DFT results

According to HSE06 hybrid DFT, Ba2NCl (space group R-3m) has a total magnetic moment per atom of 0.0 μB per atom. At the r2SCANh level, CsNaCu6S4 (space group P1) shows a total magnetic moment per atom of 0.0 μB per atom. At the PBE+U level, Mg3Mn2VO6 (space group C2/m) shows a total magnetic moment per atom of 0.0 μB per atom. At the r2SCAN meta-GGA level, LiPF6 (space group Cmc21) shows a total magnetic moment per atom of 0.0 μB per atom. At the r2SCAN+U+rVV10 level, RbVCl3 (space group P63/mmc) shows a total magnetic moment per atom of 0.0 μB per atom. At the r2SCAN meta-GGA level, SrPa2O6 (space group I4/mmm) shows a total magnetic moment per atom of 0.0 μB per atom. According to r2SCAN0, Ra2BeF6 (space group I4/mmm) has a total magnetic moment per atom of 0.0 μB per atom. At the r2SCAN meta-GGA level, Rb2CoMn2S4 (space group C222) shows a total magnetic moment per atom of 0.0 μB per atom.